{"formula": "an O vacancy with added 2 H near the interface of amorphous HfO2 on amorphous InGaZnO4", "case": "6.3 Å into the amorphous InGaZnO4 from interface 1", "xc": "TASK", "remark": "one site in one model; one charge is only metastable; the glass itself may hold the carrier; the passivant doesn't stay bonded at the defect; a nearby site is lower; a lower state of another sort isn't counted; includes a wider rearrangement of the stack; the same calculation in HSE06 missed its lab check", "Et − Ev (+4/+3), a-InGaZnO4 [eV]": 3.33}
{"formula": "a-InGaZnO4 (low density, 5.53 g/cc)", "case": "O atom (bonded to 1 In, 1 Ga and 1 Zn at 1.83 to 2.12 Å), non-defective cell, melt-quench realization 5", "xc": "r2SCAN with semicore states", "remark": "such values missed their lab check; a learned potential made the glass", "¹⁷O C_Q [MHz]": 5.20}
{"formula": "alpha-quartz silicon(IV) oxide", "case": "C-on-O substitution next to F at an interstitial site (C_O–F_i), charge +1, C1 symmetry, local vibrational mode: the 2nd highest of 2, an asymmetric Si-C-Si stretch, in a phonon gap", "xc": "RPBE at r2SCAN's lattice", "remark": "its lab check passed, but had no case like this", "harmonic frequency ω [1/cm]": 947}
{"formula": "otherwise hydrogen-saturated 2×1 silicon (001) surface", "case": "band of the umbrella of SiH3 bonded to Si (mixed with the umbrella of SiH3 bonded to Ge; one mode per cell) at the reacting site after the step Si2H6(g) → SiH3* + SiH3* (at the two atoms of one dimer (bare Si and bare Ge)), cell area 2.4 nm²", "xc": "r2SCAN+rVV10", "remark": "the product may have lower forms", "contrib. of named motion to band [%]": 76}
{"formula": "(2×2)-O/Ru(0001) (1/4 ML O, hcp) with an additional 4.0 Cl nm⁻² adsorbed", "case": "removal of one surface atom as Ru(g), 1.01 nm² surface cell", "xc": "RPBE//r2SCAN+rVV10", "remark": "not checked against measurements; a rebuilt layer, which a real surface needn't reach; an upper bound", "minimum removal energy over the sites sampled, any ligands coming from the surface [eV]": 6.71}
{"formula": "unsupported 6-cation-layer HfO2 (001) slab cleaved from the monoclinic P21/c phase", "case": "4 H2O(ads) per side per cell, cell area 26 Å²", "xc": "one-shot HSE06 on r2SCAN+rVV10 orbitals and geometries", "remark": "this method missed its lab check; some molecules are loosely bound and turn easily; sensitive to the arrangement of H; the k-mesh can miss a band edge", "ionization energy from the bulk VBM averaged over both surfaces [eV]": 7.47}
{"formula": "short-circuited NiSi2(111)/ZnO(0001)/NiSi2(111) capacitor with a wurtzite film and Si-terminated electrodes", "case": "monodomain film of 8 cation layers, NiSi2 in the fluorite structure strained to match it, abrupt interfaces", "xc": "r2SCAN+rVV10", "remark": "not checked against measurements; carriers spilled into the film in r2SCAN+rVV10, so barriers and fields reflect a pinned band edge, not the interface", "ratio of the out-of-plane polarization in the middle of the film to that of the bulk [%]": 102}